Simulation summary

1. Be3Cd4Si3O12Te in P-43n, cubic: r2SCAN (remark: without LO-TO splitting) highest phonon wavenumber at q = 0 (without LO–TO splitting) 1022 cm⁻¹